Calculated properties

| formula | space group | system | method | lattice constant c [Å] | density [g/cm³] | mean distance to the nearest neighbour [Å] | shortest distance from Sc to its first shell of neighbours [Å] | longest distance from Sc to its first shell of neighbours [Å] | strain normal to the (11-20) plane [%] |
|---|---|---|---|---|---|---|---|---|---|
| InN$_{5}$Sc$_{2}$Y$_{2}$ | R3m, rhombohedral | ε$_{biax}$ = -4.5% in the (11$\bar{2}$0) plane | PBE | 38.65 | 6.111 | 2.236 | 2.183 | 2.340 | 2.933 |